Simulation summary

We ran HSE12s on TaNbCo<sub>3</sub>Cu (R3m, rhombohedral) and found that its lowest optical phonon frequency at Γ (imaginary shown as negative) is 97.71 cm-1.

We ran r2SCAN on Al<sub>3</sub>Ga<sub>2</sub>Sb<sub>2</sub>As<sub>3</sub> (Cm, monoclinic) (+1% equibiaxial strain in (001)) and found that its lowest optical phonon frequency at Γ (imaginary shown as negative) is 57.76 cm-1.

When In<sub>2</sub>AlAs<sub>2</sub>Sb (I-4m2, tetragonal) (at 3 GPa) is calculated with PBEsol, the lowest optical phonon frequency at Γ (imaginary shown as negative) is 32.35 cm-1, the average κ<sub>L</sub> at room temperature is 6.632 W/(m·K), the lattice thermal conductivity perpendicular to the c axis at room temperature is 7.891 W/(m·K) and the mean phonon thermal conductivity κ<sub>ph</sub> at room temperature, excluding phonon-isotope scattering is 6.644 W/(m·K).

We ran PBEsol on Sc<sub>4</sub>Au<sub>3</sub>Tl (R-3m, rhombohedral) (at 3 GPa) and found that its lowest optical phonon frequency at Γ (imaginary shown as negative) is 29.87 cm-1.

When In<sub>4</sub>N<sub>2</sub>PAs (I-4, tetragonal) (+3% equibiaxial strain in (001), other strain components zero) is calculated with PBEsol, the lowest optical phonon frequency at Γ (imaginary shown as negative) is 72.58 cm-1.

We ran SevenNet-0 (machine-learned potential) on In<sub>2</sub>Ga<sub>2</sub>AsSb<sub>3</sub> (Pmm2, orthorhombic) (-2% equibiaxial strain in (100)) and found that its lowest optical phonon frequency at Γ (imaginary shown as negative) is 38.46 cm-1.

When Cs<sub>5</sub>F<sub>4</sub>Cl (C2/m, monoclinic) is calculated with r2SCAN, the lowest optical phonon frequency at Γ (imaginary shown as negative) is 34.17 cm-1.

When Re<sub>2</sub>CoZn (P4mm, tetragonal) (at the lattice parameters of Mn<sub>2</sub>CoZn) is calculated with PET-OMat-S (machine-learned potential), the lowest optical phonon frequency at Γ (imaginary shown as negative) is 157.8 cm-1.

When Be<sub>3</sub>Hg<sub>2</sub>ZnSe<sub>6</sub> (P3m1, trigonal) (at the lattice parameters of Be<sub>3</sub>Hg<sub>2</sub>ZnS<sub>6</sub>) is calculated with r2SCAN, the lowest optical phonon frequency at Γ (imaginary shown as negative) is -31.24 cm-1.

When In<sub>4</sub>Al<sub>3</sub>P<sub>4</sub>Bi<sub>3</sub> (R3m, rhombohedral) is calculated with PBEsol, the lowest optical phonon frequency at Γ (imaginary shown as negative) is 17.34 cm-1.

When In3Al2AsSb4 (R3m) (-1% biaxial strain in the (10-10) plane) is calculated with PBEsol, the lowest optical phonon frequency at Γ (imaginary shown as negative) is 25.93 cm-1.

We ran HSE06 on MnCo<sub>2</sub>Pb<sub>3</sub> (Cmmm, orthorhombic) and found that its lowest optical phonon frequency at Γ (imaginary shown as negative) is 50.33 cm-1.

When delafossite YCuO2 (R-3m) (+4.5% shear strain between [11-20] and [1-100]) is calculated with PBEsol, the lowest optical phonon frequency at Γ (imaginary shown as negative) is 121.6 cm-1.

We ran rVV10 on BaGe2I6 (R-3m) and found that its lowest optical phonon frequency at Γ (imaginary shown as negative) is 14.60 cm-1.

When BeMn<sub>2</sub>O<sub>3</sub> (Imm2, orthorhombic) is calculated with PBEsol (remark: not the ground state), the lowest optical phonon frequency at Γ (imaginary shown as negative) is 105.8 cm-1.

When CaMoN<sub>2</sub> (P6<sub>3</sub>/mmc, hexagonal) is calculated with SOGGA11, the lowest optical phonon frequency at Γ (imaginary shown as negative) is 114.7 cm-1.

We ran SevenNet-l3i5 (machine-learned potential) on TiCuZnAl (F-43m, cubic) and found that its lowest optical phonon frequency at Γ (imaginary shown as negative) is 150.5 cm-1.

We ran HSE06 on Ti<sub>2</sub>WNi (Fm-3m, cubic) and found that its lowest optical phonon frequency at Γ (imaginary shown as negative) is 198.5 cm-1.

When ordered AlTe<sub>0.5</sub>S<sub>0.5</sub> (R3m, rhombohedral) (at the lattice parameters of Ga<sub>2</sub>TeS) is calculated with r2SCAN, the lowest optical phonon frequency at Γ (imaginary shown as negative) is 94.98 cm-1.

We ran r2SCAN on Ca<sub>3</sub>Zn<sub>2</sub>P<sub>4</sub> (C2/m, monoclinic) and found that its lowest optical phonon frequency at Γ (imaginary shown as negative) is 105.1 cm-1.

We ran r2SCAN on β-silver tetraiodocadmate (I-42m, tetragonal) (+2.4% equibiaxial strain in (100), other strain components zero) and found that its lowest optical phonon frequency at Γ (imaginary shown as negative) is 27.86 cm-1, its mean electronic dielectric constant ε<sub>∞</sub> is 4.147 and its long-wavelength refractive index n<sub>∞</sub> averaged over polarisation directions is 2.036.

We ran PET-MAD-S 1.6+D3(BJ) (machine-learned potential) on MgCd<sub>4</sub>Hg<sub>3</sub>Se<sub>8</sub> (P3m1, trigonal) and found that its lowest optical phonon frequency at Γ (imaginary shown as negative) is 15.06 cm-1, its average κ<sub>L</sub> at room temperature is 1.011 W/(m·K), its lattice thermal conductivity perpendicular to the c axis at room temperature is 1.192 W/(m·K), its lattice thermal conductivity in the c direction at room temperature is 0.650 W/(m·K) and its mean phonon thermal conductivity κ<sub>ph</sub> at room temperature, excluding phonon-isotope scattering is 1.021 W/(m·K).

When weberite-type La<sub>3</sub>TaO<sub>7</sub> (Cmcm, orthorhombic) (under uniaxial strain of -3% in the [010] direction, other dimensions fixed) is calculated with r2SCAN, the lowest optical phonon frequency at Γ (imaginary shown as negative) is 58.02 cm-1, the mean electronic dielectric constant ε<sub>∞</sub> is 4.528 and the long-wavelength refractive index n<sub>∞</sub> averaged over polarisation directions is 2.128.

We ran MACE-MPA-0 (machine-learned potential) on In<sub>2</sub>Al<sub>2</sub>SbAs<sub>3</sub> (P-4m2, tetragonal) (under uniaxial strain of +1.5% in the [001] direction, other dimensions fixed) and found that its lowest optical phonon frequency at Γ (imaginary shown as negative) is 43.03 cm-1.

When ZrS (zirconium monosulfide) (I4<sub>1</sub>md, tetragonal) is calculated with CHGNet 0.3.0 (machine-learned potential), the lowest optical phonon frequency at Γ (imaginary shown as negative) is 81.52 cm-1.

We ran SevenNet-0 (machine-learned potential) on KCo<sub>2</sub>P<sub>2</sub> (I4/mmm, tetragonal) and found that its lowest optical phonon frequency at Γ (imaginary shown as negative) is 68.22 cm-1.

When FeVF6 (Fm-3m) (on the lattice of FeNbF6) is calculated with PBEsol (remark: doubtful: the cells may be in different spin or electronic states, so their differences needn't come from the stated change), the lowest optical phonon frequency at Γ (imaginary shown as negative) is -815.9 cm-1.

When BaLaBS<sub>4</sub> (C2/m, monoclinic) is calculated with r2SCAN, the lowest optical phonon frequency at Γ (imaginary shown as negative) is 63.49 cm-1, the mean electronic dielectric constant ε<sub>∞</sub> is 5.172 and the long-wavelength refractive index n<sub>∞</sub> averaged over polarisation directions is 2.274.

We ran r2SCAN on Ba<sub>2</sub>SrNSb (P4/mmm, tetragonal) and found that its lowest optical phonon frequency at Γ (imaginary shown as negative) is -38.90 cm-1.

We ran PBEsol on ordered In<sub>0.75</sub>Al<sub>0.25</sub>As (Pmm2, orthorhombic) and found that its lowest optical phonon frequency at Γ (imaginary shown as negative) is 47.45 cm-1, its average κ<sub>L</sub> at room temperature is 13.36 W/(m·K) and its mean phonon thermal conductivity κ<sub>ph</sub> at room temperature, excluding phonon-isotope scattering is 13.37 W/(m·K).

We ran PBEsol on HfAlS (P4/nmm) and found that its lowest optical phonon frequency at Γ (imaginary shown as negative) is 86.02 cm-1.

When SrPdZn<sub>4</sub> (P-6m2, hexagonal) is calculated with PET-OMat-S (machine-learned potential), the lowest optical phonon frequency at Γ (imaginary shown as negative) is 82.92 cm-1.